{"formula": "anatase TiO2(101), initially without adsorbates, modified by swapping 7.8 O per square nanometre for 2 Cl apiece", "case": "1.16 nm² cell", "xc": "r2SCAN+rVV10", "remark": "a rebuilt layer, which a real surface needn't reach; from a provisional projection", "mean Cl-Ti ICOHP (added Cl bonded to 1 Ti) [eV]": -5.07, "mean Cl-Ti bond order ICOBI (added Cl bonded to 1 Ti)": 1.14}